Calculated properties

According to PBE0, Al4S4IClBr2 (space group P1) (remark: doubtful: it includes the strain energy of another functional's geometry) has an E_mix (ref. Al2S2ClBr and Al2S2IBr, both Cm) of -4.766 meV atom⁻¹.